Formula & Space group & Case & Theory & Result \\
\hline
Y$_4$GaAlSb$_6$ & Pm, monoclinic & - & PET-OMat-S (machine-learned potential) & K$_0$ 25 GPa \\
ScInB$_2$O$_6$ & R-3, rhombohedral & uniaxial strain ∥ [1-100]: -1.2% & PBEsol & lattice parameter along the a axis 4.774 Å; lattice parameter c 15.39 Å; ρ 4.515 g/cc; mean nearest-neighbor separation 1.533 Å; minimum distance from In to its nearest neighbors 2.169 Å; maximum first-shell In–neighbour separation r$_{max}$ 2.183 Å \\
LiInBr$_2$I$_2$ & P2/m, monoclinic & - & PBE+D3(BJ) & cell volume per atom 30.8 Å³ per atom \\
TiTaNbRu$_3$ & Pmm2, orthorhombic & -2.25% isotropic strain within the (001) plane & PBEsol & maximum first-shell Ta–neighbour separation r$_{max}$ 3.353 Å; relative change in the (001) interplanar spacing 2.650 % \\